MACE-MPA-0 (machine-learned potential) predicts that Rb2ScTa2O8 (space group P4/mmm) has an E_form of -2.50 eV/atom.

DFT (PBE) gives TaGeSi (space group I4mm) (-1% uniaxial deformation along [110]) a N(EF) of 0.283 states/eV per atom, an average Fermi velocity of 7.735 10⁵ m/s, an E(ε) − E(0) of 1.840 meV per atom and a tension-positive uniaxial stress of -3.661 GPa.

DFT (PBE) predicts that Hf₄MoTa₅Si₆ (space group P3) (remark: doubtful: it includes the strain energy of another functional's geometry) has an E_form of -0.60 eV/atom.

rev-vdW-DF2 gives HfZrN2 (space group P4/mmm) (+2% uniaxial strain along [100], other dimensions held) a mean density of states in a window of roughly ±0.2 eV centred on EF of 0.316 states/eV per atom, an average Fermi velocity of 9.935 10⁵ m/s, an E(ε) − E(0) of 6.615 meV per atom and a tension-positive uniaxial stress of 8.640 GPa.

MACE-MPA-0 (machine-learned potential) gives K₂TaNbO₆ (space group Fm-3m) a volume of 13.2 Å3/atom.

DFT-LDA gives Sc₄InN₅ (space group R-3m) (biaxial ε∥ = +1%, (0001) plane) a reciprocal of the direction-averaged inverse hole effective mass of 0.516 m₀, an E(ε) − E(0) of 3.229 meV per atom and a mean biaxial stress (tension positive) of 4.805 GPa.

AM05 predicts that Ge₂Ga₂Te₅ (space group R3m) (remark: doubtful) has a mean density of states in a window of roughly ±0.2 eV centred on EF of 0.282 states/eV per atom.

MACE-MPA-0 (machine-learned potential) gives Pt3GeSi (space group Cmcm) (-2% biaxial strain in the (001) plane) a volume of 15.5 Å3/atom.

optB88-vdW predicts that Janus SnSSe (space group P3m1) has an E_form of -0.36 eV/atom.

LAK gives LaRh₂InSn (space group I4mm) (remark: doubtful: it includes the strain energy of another functional's geometry) an E_form of -0.61 eV/atom.

MS2 predicts that Fe2Ga (space group Cmmm) (at 12 GPa) has a mean density of states in a window of roughly ±0.4 eV centred on EF of 0.547 states/eV per atom and a maximum atom-resolved spin moment of 2.063 Bohr magnetons.

PBE0@PBE predicts that CsLiNb₂O₆ (space group R3m) has a calculated min. direct gap of 5.588 eV.

MACE-MPA-0 (machine-learned potential) predicts that La₂FeAlO₆ (space group P4/mmm) (at p = 4.5 GPa) has a volume of 11.4 Å3/atom.

DFT (PBE) gives ZnTe (space group F-43m) (+1.5% biaxial strain in the (001) plane) an E(ε) − E(0) of 2.470 meV per atom and a mean biaxial stress (tension positive) of 0.901 GPa.

PET-MAD-S 1.6 (machine-learned potential) gives Ba₂TiO₄ (barium orthotitanate) (space group I4/mmm) (cell parameters taken from Ba₂HfO₄) a K0 of 64 GPa.

DFT (PBE) predicts that CaTiO₃ (calcium titanate) (space group Pm-3m) (cell parameters taken from SrTiO₃) has a minimum optical phonon frequency ω_min at the Γ point (imaginary modes negative) of -176.3 1/cm.